Simulation summary

r²SCAN+rVV10 and r²SCAN predicts that MgAs2Te4 (space group R-3m) has a wavenumber of the most intense infrared band of 57 cm-1, an intensity of the strongest IR band of 3248 km/mol, an infrared intensity sum of 6611 km/mol and a frequency of the highest polar LO mode of 262 cm-1. r²SCAN and HSE06 predicts that KIrF6 (space group R-3) has a wavenumber of the most intense infrared band of 622 cm-1, an intensity of the strongest IR band of 751 km/mol, an infrared intensity sum of 1437 km/mol and a frequency of the highest polar LO mode of 678 cm-1. r²SCAN+U and HSE06 predicts that ZnMn2SnO6 (space group R3) has a wavenumber of the most intense infrared band of 476 cm-1, an intensity of the strongest IR band of 3320 km/mol, an infrared intensity sum of 7721 km/mol and a frequency of the highest polar LO mode of 637 cm-1. r²SCAN+U and HSE06 gives monoclinic LaV(PO₄)₂ (space group C2, monoclinic) a wavenumber of the most intense infrared band of 1075 cm-1, an intensity of the strongest IR band of 2418 km/mol, an infrared intensity sum of 11003 km/mol and a frequency of the highest polar LO mode of 1207 cm-1. DFT (r2SCAN) predicts that orthorhombic Sc₂S₃ (space group Fddd, orthorhombic) has a wavenumber of the most intense infrared band of 243 cm-1, an intensity of the strongest IR band of 855 km/mol, an infrared intensity sum of 4181 km/mol and a frequency of the highest polar LO mode of 400 cm-1. DFT (r2SCAN) predicts that monoclinic Cd(OH)₂ (space group Cm, monoclinic) has a wavenumber of the most intense infrared band of 3401 cm-1, an intensity of the strongest IR band of 752 km/mol, an infrared intensity sum of 2587 km/mol and a frequency of the highest polar LO mode of 3777 cm-1. DFT (r2SCAN) predicts that cubic RhF₃ (space group Fd3̄m, cubic) has a wavenumber of the most intense infrared band of 559 cm-1, an intensity of the strongest IR band of 987 km/mol, an infrared intensity sum of 1016 km/mol and a frequency of the highest polar LO mode of 616 cm-1. DFT (r2SCAN) predicts that triclinic Y₂SiO₄(CO₃) (space group P1̄, triclinic) has a wavenumber of the most intense infrared band of 1472 cm-1, an intensity of the strongest IR band of 1642 km/mol, an infrared intensity sum of 9503 km/mol and a frequency of the highest polar LO mode of 1548 cm-1. DFT (r2SCAN) predicts that orthorhombic SrZnF₄ (space group Cmc2₁, orthorhombic) has a wavenumber of the most intense infrared band of 227 cm-1, an intensity of the strongest IR band of 292 km/mol, an infrared intensity sum of 1309 km/mol and a frequency of the highest polar LO mode of 506 cm-1. r²SCAN+U and HSE06 predicts that monoclinic Mg₄NiO₅ (space group C2/m, monoclinic) has a wavenumber of the most intense infrared band of 401 cm-1, an intensity of the strongest IR band of 1265 km/mol, an infrared intensity sum of 5868 km/mol and a frequency of the highest polar LO mode of 701 cm-1. DFT (r2SCAN) predicts that Zn2ScSbO6 (space group R3) has a wavenumber of the most intense infrared band of 412 cm-1, an intensity of the strongest IR band of 2834 km/mol, an infrared intensity sum of 8260 km/mol and a frequency of the highest polar LO mode of 732 cm-1. r²SCAN+U and HSE06 predicts that monoclinic Ca₂V(HPO₄)₂(PO₄)·H₂O (space group C2/c, monoclinic) has a wavenumber of the most intense infrared band of 3342 cm-1, an intensity of the strongest IR band of 2346 km/mol, an infrared intensity sum of 20212 km/mol and a frequency of the highest polar LO mode of 3617 cm-1. DFT (r2SCAN) gives half-Heusler TiPdSn (space group F-43m) a wavenumber of the most intense infrared band of 218 cm-1, an intensity of the strongest IR band of 875 km/mol, an infrared intensity sum of 912 km/mol and a frequency of the highest polar LO mode of 243 cm-1. DFT (r2SCAN) gives K3GaO3 (space group C2/m) a wavenumber of the most intense infrared band of 610 cm-1, an intensity of the strongest IR band of 453 km/mol, an infrared intensity sum of 2454 km/mol and a frequency of the highest polar LO mode of 670 cm-1. r²SCAN+rVV10 and r²SCAN gives triclinic ZnInGaTeS₃ (space group P1, triclinic) a wavenumber of the most intense infrared band of 294 cm-1, an intensity of the strongest IR band of 573 km/mol, an infrared intensity sum of 2078 km/mol and a frequency of the highest polar LO mode of 365 cm-1. r²SCAN+U and HSE06 gives monoclinic TaVO₄ (space group C2/m, monoclinic) a wavenumber of the most intense infrared band of 481 cm-1, an intensity of the strongest IR band of 2022 km/mol, an infrared intensity sum of 8066 km/mol and a frequency of the highest polar LO mode of 993 cm-1.